formula & space group & theory & ε′(633 nm) & imaginary part of the dielectric function at 633 nm \\
\hline
Mg5GaSn6 & #65 & r²SCAN & -23 & 24 \\